DFT results

- Hf2CoSb [P21/m]: r2SCAN formation enthalpy -0.48 eV atom⁻¹
- KPu(SO4)2 [P-1]: r2SCAN formation enthalpy -2.18 eV atom⁻¹